Computed values

We ran ωB97M-V//ωB97X-D3(BJ) on gaseous BiOF (name: fluorooxobismuth) (remark: not checked against measurements) and found that its vertical ionization energy is 10.26 eV, its adiabatic ionization energy is 9.83 eV, its vertical electron affinity is 1.63 eV, its adiabatic electron affinity is 1.85 eV and its anion vertical detachment energy is 1.96 eV.

When a surface O atom (bonded to Si, and to Zr of the adsorbate; 0.4 Å below the adsorbate-free surface's top heavy atom) beside the adsorbed product of the step Zr-O-H* + Hf(NMe2)4 → Zr-O-Hf(NMe2)3* + HNMe2 (earlier: ZrCl4 binds at O-H and loses Cl as HCl, then H2O replaces the grafted group's Cl with OH, releasing HCl (three times)) on (101)-oriented α-cristobalite SiO$_{2}$ with a single-silanol surface concentration of 4.9 × 10¹⁴ cm⁻² (coverage 0.61 × 10¹⁴ cm⁻²) is calculated with r2SCAN ΔSCF on r2SCAN+rVV10 geometries (remark: its lab check passed, but had no case like this; the product may have lower forms), the core-level O 1s binding energy (from the vacuum level of the adsorbate-free surface, calibrated to one measured line) is 536.88 eV, the core-level O 1s binding-energy shift (relative to the substrate's own line) is -1.10 eV, the initial-state part of the O 1s shift (relative to the substrate's own line) is -0.38 eV and the final-state (screening) part of the O 1s shift (relative to the substrate's own line) is -0.72 eV.

When a vanadium substitutional on Hf in baddeleyite-type HfO$_{2}$ (spin magnetic moments of 1 and 2 μB in charge states 0 and -1, respectively) is calculated with HISS (remark: the host also self-traps holes; from an extrapolated curve; such barriers missed their lab check, and real ones can be far lower), the classical capture barrier from the configuration-coordinate curves (hole capture at charge -1) is 0.52 eV.

We ran PBEsol on TiO$_{2}$ in the rutile structure (C2 phase under (111) epitaxial strain of +2%, referred to ideal rutile axes a ≤ b) (remark: not checked against measurements; functionals give different space groups) and found that its lattice constant a is 4.659 Å, its lattice constant b is 4.659 Å, its lattice constant c is 2.939 Å, its volume per formula unit is 31.88 Å³ and its largest deviation of a cell angle from 90° is 1.2 degrees.

When a P atom (bonded to 3 Cl, and to Ni of the surface) of intact adsorbed PCl3 on clean (110)-oriented NiAl surface (coverage 1.08 × 10¹⁴ cm⁻²) is calculated with r2SCAN+rVV10 (remark: at best metastable, as a reacted form is lower), the shortest bond length P-Cl is 2.06 Å, the longest bond length P-Cl is 2.08 Å, the bond length P-Ni (to the surface) is 2.10 Å and the height above the adsorbate-free surface's top heavy atom is 2.2 Å.

When an O atom (neighbours In at 2.08 Å (which has 4 O), In at 2.09 Å (4 O), In at 2.18 Å (6 O); 2.89 Å from the defect) at an O vacancy holding one H (charge 0; as H on metal; the missing O was bonded to 2 In and 1 Ga; nearest metals In at 2.0 Å, In at 2.1 Å, In at 3.4 Å, In at 3.5 Å and In at 3.7 Å) in indium gallium oxide (amorphous, 3 In per 1 Ga) is calculated with LAK on r2SCAN geometries (remark: a learned potential made the glass; this form is never the stable one in HSE06), the net s spin on the atom (in its PAW sphere) is 0.011 electrons and the net p spin on the atom (in its PAW sphere) is 0.131 electrons.

When P42/nmc tetragonal ZrO$_{2}$, La on 6.25% of cation sites, compensating O vacancies on 1.56% of O sites (in-plane lattice fixed to the polar phase's (111) plane at -3% biaxial strain, most stable orientation of this phase, one Zr$_{30}$La$_{2}$O$_{63}$ special quasirandom structure) is calculated with HSE06 on r2SCAN+rVV10 geometries (remark: not checked against measurements; the tetragonal cell is distorted, and is tetragonal only on average), the calculated band gap (counting any defect levels) is 5.5 eV.

When oxygen vacancy (V_O) in the vicinity of the HfO$_{2}$/Si(001) interface (lower Si(001) face, interface 2 with a-HfO$_{2}$, site 6.6 Å into the HfO$_{2}$, bonded to 3 Hf) is calculated with HSE06 (remark: one site in one model; one charge is only metastable; a lower structure may be missing; this method missed its lab check), the transition level above valence band of Si (+2/+1) is 1.40 eV, the transition level below conduction band of Si (+2/+1) is -0.28 eV, the transition level above valence band of amorphous HfO2 (+2/+1) is 4.05 eV, the transition level below conduction band of amorphous HfO2 (+2/+1) is 1.51 eV, the transition level above valence band of Si (+2/0) is 1.26 eV and the transition level below conduction band of Si (+2/0) is -0.13 eV.

When the gas-phase dissociation LuMe3 → LuMe2 + CH3 is calculated with CCSD(T)//ωB97X-D3(BJ) (remark: not checked against measurements), the bond dissociation energy at 0 K is 2.79 eV.

We ran harmonic transition-state theory on rev-vdW-DF2 on the reaction SiCl3I* → SiCl2I* + Cl* on Si-terminated NiSi2(111) (remark: this method missed its lab check on barriers) and found that its log10 of the forward rate constant in s⁻¹ (200 °C) is 3.9, its log10 of the forward rate constant in s⁻¹ (300 °C) is 5.6, its log10 of the forward rate constant in s⁻¹ (400 °C) is 6.8, its log10 of the backward rate constant in s⁻¹ (300 °C, per site at unit coverages) is -4.3 and its log10 of the reaction probability per collision from the gas (300 °C) is -7.2.

When the P + La system (two neutral atoms in free space) (lowest-energy electronic solution found, head-on encounter, energy as E$_{CM}$) is calculated with scalar-relativistic Hartree-Fock (remark: not checked against measurements), the distance of closest approach (at 1 eV) is 2.021 Å, the distance of closest approach (at 3 eV) is 1.899 Å, the distance of closest approach (at 10 eV) is 1.683 Å, the distance of closest approach (at 30 eV) is 1.436 Å, the distance of closest approach (at 100 eV) is 1.133 Å and the distance of closest approach (at 300 eV) is 0.833 Å.

When the gas-phase reaction W((CH3)3CN)2(N(CH3)2)2 → W((CH3)3CN)2(N(CH3)2) + N(CH3)2 is calculated with a collision-limit estimate on r2SCAN-D4//PBE0-D3(BJ) with Lindemann falloff (remark: not checked against measurements), the log10 of an upper bound on the rate constant in s⁻¹ (300 °C, in 100 Pa of N2) is -10.0.

When the gas-phase dissociative ionization e⁻ + InMe3(CO) → InMe3⁺ + CO + 2 e⁻ is calculated with PBE0-D3(BJ)//ωB97X-D3(BJ) (remark: not checked against measurements), the thermochemical threshold energy at 0 K is 8.08 eV.

When rutile-structured TiO$_{2}$ with Ti-site co-substitution of 1 Al and 1 Ta per 8-f.u. supercell (film orientation: (101), in-plane lattice: clamped to MoO$_{2}$, space group: P1, configuration: lowest in energy found, axes: ideal rutile cell) is calculated with PBEsol (remark: the same calculation in PBEsol on the r2SCAN+rVV10 structure missed its lab check; for one orientation of the dopants), the optical permittivity along a is 5.71, the optical permittivity along b is 5.90 and the optical permittivity along c is 7.24.

We ran HSE06 on r2SCAN+rVV10 geometries on an unsupported orthorhombic GeO$_{2}$(001) film (α-PbO$_{2}$ type, Pbcn, 3 cation layers) (hkl relative to a 4.3 Å × 5.3 Å × 4.8 Å cell, unpassivated) (remark: not checked against measurements) and found that its energy of the crystal that it was cut from relative to the bulk rutile (P42/mnm) phase is 114.9 meV per cation.

We ran rev-vdW-DF2 on Fe_3 cluster on 1L-MoS$_{2}$ (most stable configuration found, no reaction with the surface) (remark: the same calculation in r2SCAN+rVV10 missed its lab check; rests on an intact structure that is metastable against reacting with the surface) and found that its binding energy per atom against isolated adatoms (positive if bound) is 0.48 eV, its energy to detach one atom as an isolated adatom is 0.88 eV, its energy per atom relative to the bulk metal is 2.27 eV and its binding energy per atom against free atoms (positive if bound) is 2.76 eV.

We ran r2SCAN with a full core hole on an O atom (of a hydroxyl; neighbours Zn at 2.11 Å (which has 4 O), In at 2.24 Å (5 O), Zn at 2.25 Å (4 O); H at 0.975 Å; 0.98 Å from the defect) at interstitial H (charge +1; as a hydroxyl; nearest metals Zn at 2.4 Å, Zn at 2.4 Å, Ga at 2.7 Å, In at 2.9 Å and Zn at 3.4 Å) in low-density amorphous InGaZnO$_{4}$ (4.75 g/cm³) (spectral broadening 1 eV, measured ZnO peak used as the energy calibration standard) (remark: such values missed their lab check; a learned potential made the glass) and found that its onset of the O K-edge absorption (where the cross-section reaches 0.25 Mb) is 533.25 eV, its centroid of the O K-edge absorption (over 528 to 548 eV) is 538.98 eV, its peak energy of the O K-edge absorption (1st of 2 peaks) is 536.0 eV and its peak energy of the O K-edge absorption (2nd of 2 peaks) is 538.7 eV.

When LaF$_{6}$³⁻ (aq) (octahedral, S = 0) is calculated with ωB97M-V/SMD//B3LYP-D4 with no outer waters, the HOMO energy is -10.897 eV, the LUMO energy (may be a diffuse state) is 0.838 eV, the continuum solvation energy is -1724.6 kJ/mol and the dipole moment (about the center of mass) is 0.05 D.

We ran ωB97M-V//ωB97X-D3(BJ) on gaseous SnBr3I (name: tribromoiodotin) (remark: not checked against measurements; probably a little low, as the bonds to iodine come out too short) and found that its vertical electron affinity is 1.62 eV and its anion vertical detachment energy is 3.42 eV.

When the reaction Ru(EtCp)(dmpd)* → Ru(cyclo[C(CHCH3)CHCHCHCH])(dmpd)* + H* on Ru(0001) precovered with 7.5 NH per nm² (1.59 nm² cell, dmpd: 2,4-dimethylpentadienyl) is calculated with rev-vdW-DF2 (remark: this method missed its lab check on clean surfaces' barriers; any barrier to entering the layer is left out), the energy of the transition state relative to the gas-phase reactant is 0.02 eV.

When a Zn atom (bonded to 4 O; 3.65 Å from the defect) at an O vacancy holding one H (charge +1; as H on metal; the missing O was bonded to 1 In and 2 Zn; nearest metals Zn at 1.9 Å, In at 2.1 Å, Zn at 2.4 Å, Zn at 3.0 Å and Zn at 3.0 Å) in amorphous InGaZnO_x (In/Ga/Zn molar ratio 1/3/6) is calculated with HSE06 on r2SCAN geometries (remark: such values missed their lab check; a learned potential made the glass), the quadrupole coupling C_Q of ⁶⁷Zn is 25.2 MHz.

We ran HSE06 on r2SCAN geometries on an H atom (neighbours Ga at 1.64 Å (which has 3 O), Ga at 1.97 Å (3 O); nearest O at 2.78 and 2.81 Å) at an O vacancy holding one H (charge 0; as H on metal; the missing O was bonded to 3 Ga; nearest metals Ga at 1.8 Å, Ga at 1.8 Å, Ga at 2.0 Å, Ga at 3.5 Å and Zn at 3.5 Å) in amorphous InGaZnO_x (In/Ga/Zn molar ratio 1/3/2) (remark: not checked against measurements; a learned potential made the glass; it may ionize in a larger cell; this form is never the stable one in HSE06) and found that its isotropic ¹H hyperfine coupling is 78 MHz, its principal ¹H hyperfine value (smallest in size) is 64.0 MHz, its principal ¹H hyperfine value (middle in size) is 65.0 MHz and its principal ¹H hyperfine value (largest in size) is 105 MHz.

We ran RPBE on Ti_Cu at the (101)[010] symmetric tilt grain boundary in θ-CuAl$_{2}$ (solute coverage of one atom per 0.92 nm²) (remark: not checked against measurements; a lower structure of the clean boundary exists; the solute relaxes over 1 Å off that site) and found that its segregation energy from a substitutional site in bulk CuAl2 (negative if bound) (most stable site) is -0.23 eV.

When the band of the Si-H stretch of SiH bonded to three Si (the higher in wavenumber of 2 such; 3 modes per cell) at the reacting site after the step Si-H* + SiMe3(NMe2) → Si-SiMe3* + HNMe2 on Si(111) with a full monolayer of H in on-top sites (slab model with a cell area of 1.2 nm²) is calculated with r2SCAN+rVV10 (remark: not checked against measurements; this method's intensities are noisy on Si and Ge, and weak ones by twofold or more; the product may have lower forms), the infrared intensity (per cell, field normal to the surface) is 31 km/mol.

When TaBr adspecies on the Al termination of Al$_{3}$Ta(110) is calculated with optB88-vdW//rev-vdW-DF2 (remark: the same calculation in rev-vdW-DF2 missed its lab check), the formation energy (against Ta(s), HBr(g) and H2(g)) is -0.37 eV.

When the third transition state in the aqueous cleavage of the Ge-Si bond of Ge(SiH3)(OH)2-SiH3 (a cluster model of SiGe) by F⁻ (2 further explicit waters, etchant at 1 mol/L, associative path; at this point: H transfer) is calculated with B3LYP-D4/C-PCM, the Ge-Si distance (bond to the leaving group) is 4.077 Å and the magnitude of the imaginary frequency is 1132 cm-1.

When a Zn atom (neighbours O at 1.99, 1.99, 2.07, 2.14 and 2.31 Å; H at 1.80 Å; nearest metal Zn at 2.50 Å; 1.8 Å from the defect) at interstitial H (charge 0; as H on metal; nearest metals Zn at 1.8 Å, Zn at 1.8 Å, Zn at 1.8 Å, In at 2.9 Å and Zn at 3.3 Å) in amorphous In-Ga-Zn oxide (In:Ga:Zn = 5:1:6) is calculated with LAK on r2SCAN geometries (remark: a learned potential made the glass; the structure isn't a minimum in HSE06; the isotropic part lacks core polarization; this form is never the stable one in HSE06), the isotropic ⁶⁷Zn hyperfine coupling is -27.1 MHz, the principal ⁶⁷Zn hyperfine value (smallest in size) is -19.2 MHz, the principal ⁶⁷Zn hyperfine value (middle in size) is -24.5 MHz and the principal ⁶⁷Zn hyperfine value (largest in size) is -37.7 MHz.

We ran r2SCAN-D4/SMD//B3LYP-D4 on the Si–H bond-breaking reaction of the model silicon cluster Si(SiH$_{3}$)(OH)$_{2}$-H with HF$_{2}$⁻ in water (3 additional explicit H₂O, etchant at 1 mol L⁻¹, associative reaction path) (remark: this method missed its lab check) and found that its Gibbs energy of the reactant complex relative to the separated reactants (25 °C) is -0.7 kJ/mol, its Gibbs energy of the first transition state relative to the separated reactants (Si-F forms, 25 °C) is 42.1 kJ/mol, its Gibbs energy of the intermediate relative to the separated reactants (adduct, 25 °C) is 21.0 kJ/mol, its Gibbs energy of the second transition state relative to the separated reactants (Si-H breaks and H transfer, 25 °C) is 27.9 kJ/mol and its Gibbs energy of the product complex relative to the separated reactants (25 °C) is -97.5 kJ/mol.

We ran HSE06 band edges on the r2SCAN+rVV10 line-up on a shorted capacitor of wurtzite Al0.67Sc0.33N (0001) between Ti-ended TiN(111) electrodes (8 cation planes thick, ordered alloy with zigzag chains of the rarer cation, rock-salt TiN strained to fit the film, abrupt single-domain model, with 2/3 N added for each outermost cation at its top interface, polarized toward the top interface) (remark: this method missed its lab check; the electrode is strained by up to 5.6%) and found that its electron barrier (interface that the polarization points away from) is 0.96 eV, its electron barrier (interface that the polarization points toward) is 2.10 eV, its hole barrier (interface that the polarization points away from) is 3.29 eV and its hole barrier (interface that the polarization points toward) is 2.15 eV.

We ran HSE06 on O-site Cl in amorphous In-Zn mixed oxide ([In]:[Zn] = 1:3) (remark: a learned potential made the glass; not checked against measurements) and found that its standard deviation over sites of the reaction energy of filling the O vacancy (from ½Cl2, charge 0 when empty and +1 when filled, Fermi level at the conduction band minimum) is 0.63 eV and its standard deviation over sites of the reaction energy of filling the O vacancy (from ½Cl2, charge +2 when empty and +1 when filled, Fermi level at the conduction band minimum) is 0.73 eV.

When breakdown of Ti(NH)Cl already adsorbed on N/Ti-terminated TiN(100) into TiCl* and NH* is calculated with harmonic transition-state theory on rev-vdW-DF2 (remark: this method missed its lab check on barriers; the saddle has no imaginary mode on a rigid slab), the log10 of the forward rate constant in s⁻¹ (200 °C) is -15.7, the log10 of the forward rate constant in s⁻¹ (300 °C) is -10.7, the log10 of the forward rate constant in s⁻¹ (400 °C) is -7.2 and the log10 of the backward rate constant in s⁻¹ (300 °C, per site at unit coverages) is 10.6.

We ran transition-state theory on optB88-vdW//r2SCAN+rVV10 on the reaction nPrCOOH → C4H7O* + O* + H* (in which further bonds part too; nPrCOOH = butanoic acid) on clean W(110) surface (cell footprint 1.13 nm², gas pressure set to 10 Pa) (remark: r2SCAN+rVV10 missed its lab check on sticking probabilities; other bonds change too; the adsorbed molecule has a nearly broken bond; with estimated vibrations) and found that its log10 of the net rate per site in s⁻¹, ignoring competing reactions (150 °C) is 4.4, its log10 of the net rate per site in s⁻¹, ignoring competing reactions (250 °C) is 4.4, its log10 of the net rate per site in s⁻¹, ignoring competing reactions (350 °C) is 4.4 and its log10 of the net rate per site in s⁻¹, ignoring competing reactions (450 °C) is 4.3.